Compound, Symmetry, System, Method, Remark, Result
calcium scandium copper selenide CaScCuSe₃, #11, -, r2SCAN+D3(BJ), -, formation energy per atom -1.67 eV atom⁻¹
Ba₂MgAu₄Zn₃ intermetallic, #115, "neutral vacant Zn site (VZn) (4-fold site), calculated in a cell of 30 atoms", DFT (r2SCAN), -, density of states within about 0.4 eV of the Fermi energy 0.463 states/eV per atom
Ni2SnO4, Fd-3m, -, MACE-MPA-0 (machine-learned potential), -, isotropic shear modulus μ (Hill approximation) 53.74 GPa; aggregate Young's modulus Y (VRH) 146.1 GPa; stiffness matrix element C11 221.2 GPa; stiffness matrix element C12 148.2 GPa; stiffness matrix element C44 69.69 GPa; highest Γ-point phonon frequency of the simulation cell 619.4 cm^-1
Zr₈Cr₂FePt intermetallic, #21, -, DFT (r2SCAN), doubtful: it includes the strain energy of another functional's geometry, formation energy per atom -0.09 eV atom⁻¹
CsCl-type PdAl, -, "Bi atom occupying a Pd lattice site (BiPd), 1/16 substitution", DFT (LDA), -, density of states within about 0.4 eV of the Fermi energy 0.300 states/eV per atom
barium strontium titanium oxide BaSr₇Ti₈O₂₄, #221, "neutral vacant O site (VO) (site 1 of 2), calculated in a cell of 40 atoms", DFT (r2SCAN), "doubtful: the moment doesn't fit the electron count, so bands are partly filled on this k-mesh", net spin magnetic moment per cell 1.283 Bohr magnetons; maximum spin magnetic moment on a single atom 0.220 Bohr magnetons
magnesium cadmium sulfide MgCd₂S₃, #36, -, HSE12s, -, calculated minimum vertical band gap 3.007 eV
SrMgZn intermetallic, #129, "(001)-oriented surface, thickness t = 8.0 Å", DFT-PBEsol, doubtful, density of states within about 0.2 eV of the Fermi energy 0.769 states/eV per atom
hafnium niobium carbide Hf₃NbC₄, #65, "neutral vacant C site (VC) (next to 5 Hf and 1 Nb), calculated in a cell of 32 atoms", DFT-PBEsol, -, density of states within about 0.4 eV of the Fermi energy 0.231 states/eV per atom
Pt₃TeS₂Se₃, #8, "nanosheet, 1-layer-thick film", rVV10, -, formation energy per atom -0.24 eV atom⁻¹
Hf5S5Se3Te2, Cm, "sheet, 2 layers", rVV10, doubtful, ionization potential 5.14 eV
epsilon-Fe₅Al₈, -, -, SCAN, doubtful: it includes the strain energy of another functional's geometry, formation energy per atom -0.30 eV atom⁻¹
Rb2PdH2, I4/mmm, "(001) surface, 19.0 Å film", HISS, doubtful: it includes the strain energy of another functional's geometry, E_surf 0.10 J/m²
MoRh₄Pt₄ intermetallic, #139, "(100)-oriented surface, thickness t = 8.2 Å", DFT-PBEsol, -, density of states within about 0.2 eV of the Fermi energy 1.562 states/eV per atom
RuIrCu intermetallic, #129, "(101)-oriented surface, thickness t = 10.4 Å", HISS, doubtful: it includes the strain energy of another functional's geometry, E_surf 2.76 J/m²
ZrTiSi₂Se₂, #99, "neutral Se self-interstitial (Seᵢ), vs. pure elements, 48 atoms/cell", TM, doubtful: it includes the strain energy of another functional's geometry, formation energy E_f 4.28 eV
indium gallium aluminum phosphide InGa₂AlP₄, #156, "neutral vacant Ga site (VGa) (site 1 of 2), calculated in a cell of 32 atoms", DFT-PBEsol, "doubtful: the moment doesn't fit the electron count, so bands are partly filled on this k-mesh", net spin magnetic moment per cell 0.818 Bohr magnetons; maximum spin magnetic moment on a single atom 0.211 Bohr magnetons
Rh₂Cu₂Zn₃ intermetallic, #166, "Ru atom occupying a Rh lattice site (RuRh), 12.5% Ru doping", DFT (r2SCAN), -, density of states within about 0.4 eV of the Fermi energy 0.513 states/eV per atom
Co₂Al₃ intermetallic, #139, -, DFT-PBEsol, -, formation energy per atom -0.49 eV atom⁻¹
Ta₃TiC₂Sn₂, #156, -, PET-OMat-S (machine-learned potential), -, formation energy per atom -0.50 eV atom⁻¹
Ag₂Al intermetallic, #129, -, DFT-PBEsol, doubtful, density of states within about 0.2 eV of the Fermi energy 0.308 states/eV per atom
TaNbCrRu intermetallic, #99, "(110)-oriented surface, thickness t = 4.4 Å", MS-PBEl, -, vacuum work function 4.36 eV
CsRbBr2F2, I4mm, "(100) surface, 8.3 Å film", HSEsol+SOC, -, ionization potential 5.44 eV
MgZr₂In intermetallic, #139, "(100)-oriented surface, thickness t = 10.9 Å", DFT-PBEsol, -, density of states within about 0.2 eV of the Fermi energy 1.115 states/eV per atom